DFT results

| Crystal | Space group | Case | Functional | Remark | Result | experiment |
|---|---|---|---|---|---|---|
| orthorhombic GaLa3O6 | Cmc2_1, orthorhombic | - | Boltzmann equation in r²SCAN | - | share of the lattice thermal conductivity that is tunnelling between modes at 300 K by the Boltzmann equation in r2SCAN 11.47 %; ratio of the best direction's lattice thermal conductivity to the worst's at 300 K by the Boltzmann equation in r2SCAN 1.66; lattice thermal conductivity in its worst direction at 300 K by the Boltzmann equation in r2SCAN 2.53 W/(m K); mean width of the phonons, as a share of their frequency, at 300 K by the Boltzmann equation in r2SCAN 2.58 %; mean lattice thermal conductivity at 300 K by the Boltzmann equation in r2SCAN 3.23 W/(m K); mean lattice thermal conductivity in r2SCAN at 300 K in grains of 20 nm 1.47 W/(m K) | - |
| Ca2V3O8 | C2/m | - | r²SCAN+U, with HSE06's ε∞ | - | highest vibration at Γ, with the longitudinal shift 849 cm⁻¹; width of negative permittivity between 770 and 1250 cm⁻¹ 0 cm⁻¹ | - |
| cubic Al7Cu16Zr6 | Fm-3m, cubic | - | r2SCAN | - | energy of formation -0.4 eV/atom | - |
| orthorhombic Ba3Bi4KO12 | Pmm2, orthorhombic | - | r2SCAN | - | calculated band gap 0.0 eV | - |
| Ga2Ti2O7 | P21/c | - | r²SCANh | - | calculated least direct gap 4.78 eV; calculated band gap with spin-orbit coupling 4.75 eV; density 4.21 g/cm³; energy above competing phases 101 meV/atom | - |
| orthorhombic Au3Pd4 (017) | Immm, orthorhombic | - | r2SCAN | - | work function 5.3 eV | - |
| cubic Al3RuSc4 | Im-3m, cubic | - | PBEsol | - | logarithmic mean energy of the phonons that couple 16.6 meV; London penetration depth without defects 101 nm; coherence length without defects 12 nm; spread of the superconducting gap over the Fermi surface 55 %; product of λ and the phonons' mean square energy 416 meV² | - |
| cubic K2O3Sn2 | - | - | HSEsol | without LO-TO splitting | top optical phonon 677 cm-1 | - |
| tetragonal In2SbTi5 | I4/mmm, tetragonal | - | r2SCAN | - | bulk modulus 117 GPa | - |
| orthorhombic BaHo2NiO5 (011) | Immm, orthorhombic | - | r²SCAN+U | - | surface energy 1.2 J/m2 | - |
| rhombohedral ordered CdSe0.75S0.25 | R3m, rhombohedral | - | r2SCAN | - | shear modulus 16 GPa; Young's modulus 43 GPa | - |
| monoclinic N3Sc2Ti2 | C2/m, monoclinic | - | r²SCAN+DMFT at 600 K with no U on the anions | - | weight of the conductivity under 0.5 eV by DMFT, as a share of the bands' 98 %; daylight transmittance of a metal's 10 nm film by DMFT 34 %; solar absorptance of a flat surface by DMFT 50.2 %; absorption coefficient at 5000 nm by DMFT 24.4 per μm; reflectance at 5000 nm by DMFT 84 %; paramagnet's gap in DMFT's optics 0.0 eV | - |
| trigonal Au2GaInO4 | P-3m1, trigonal | - | phonons at Γ and the response to a field (r²SCAN) | - | static permittivity, as AMSET was given it 10.9; polar phonon's effective energy 59 meV | - |
| antifluorite disodium oxide | - | - | r²SCANh | - | energy of formation -1.3 eV/atom | formation enthalpy -430.6 kJ/mol (C1 type, 298 K) |
| orthorhombic ZnGeN2 | Pna21 | - | HSE06 | - | calculated least direct gap 3.25 eV | band gap 3.3 eV (orthorhombic, direct) |
| orthorhombic Cu4LaO8Sr2 | Cmmm, orthorhombic | - | r2SCAN | - | largest atomic moment 0.48 μB; magnetisation 0.00 T; size of the spin polarisation at Fermi level 0.00 %; lead of parallel spins over the best other order -38 meV per magnetic atom | - |
| Zr4TiSiSb2 | I4/mcm | (100) surface | r2SCAN | - | surface energy 1.5 J/m2 | - |
| tetragonal As4BeCdGe2 | I-4, tetragonal | - | r2SCAN | - | density 5.24 g/cm³; energy above competing phases 39 meV/atom; cohesive energy 3.17 eV/atom | - |
| hexagonal Sn3Ti5 (10-12) | P6_3/mcm, hexagonal | - | r²SCAN+rVV10 | - | work function 4.3 eV | - |
| cubic polonium dioxide (PoO2) | Fm-3m, cubic | - | r2SCAN | - | energy of formation -1.0 eV/atom | formation enthalpy -60 kcal/mol (298 K) |
| monoclinic Lu2O5Zr | C2/c, monoclinic | - | r2SCAN | - | electronic permittivity by r2SCAN 4.06 | - |
| hexagonal NiScSn | P-62m, hexagonal | - | Meep, on r²SCAN | - | wire-grid extinction ratio at 365 nm 33.9 dB; wire-grid transmittance at 365 nm 66 % | - |
| tetragonal Mg2Sc2Zr | I4/mmm, tetragonal | - | r2SCAN | - | volume 23 Å³/atom | - |
| monoclinic LiNb2O5 | C2/m, monoclinic | - | HSE06 | - | calculated band gap 1.0 eV | - |
| trigonal GaGe2Ru3 | P-3m1, trigonal | - | r2SCAN | - | calculated band gap 0.0 eV | - |
| orthorhombic Au4InMg | Cmmm, orthorhombic | - | r2SCAN | - | shear modulus 18 GPa; Young's modulus 52 GPa | - |
| orthorhombic CoSn3Tc2 | Cmmm, orthorhombic | - | r2SCAN | - | net moment 0.0 μB/atom | - |
| Ba2YbNbO6 | Fm-3m | - | r2SCAN | - | density 7.13 g/cm³; energy above competing phases -76 meV/atom; cohesive energy 6.26 eV/atom | - |
| hexagonal N6Ta5 (11-23) | P6_3/mcm, hexagonal | - | r2SCAN | - | surface energy 2.2 J/m2 | - |
| cubic ordered Cd0.75Zn0.25Te | P-43m, cubic | gap: own, wavelength: 589, thickness: 500 | r²SCAN with independent particles and HSEsol's gap, where absorption reaches 1 per μm | - | photon energy at which absorption reaches 1 per μm 1.67 eV | - |
| tetragonal Pd3Sb4Sr2 | I4/mmm, tetragonal | - | r2SCAN | - | net moment 0.0 μB/atom | - |
| tetragonal BiCa2Pd2 | P4/mbm, tetragonal | - | r2SCAN | - | density 7.22 g/cm³; energy above competing phases 113 meV/atom; cohesive energy 3.66 eV/atom; states at Fermi level 0.48 per eV per atom | - |